[optB86b-vdW] single PtSe2 sheet on a polar monolayer Ga2S3 substrate of the α-In2Se3 structure type, 1×1 top layer, 1×1 polar bottom layer strained to fit, its intrinsic dipole pointing to PtSe2 above its fourfold side (remark: not checked against measurements): PtSe2 VBM vs. vacuum below the polar layer = -6.950 eV, conduction band offset of PtSe2 relative to the polar layer = -0.143 eV, conduction band edge Ec of PtSe2 with respect to the vacuum level beneath the polar layer = -5.633 eV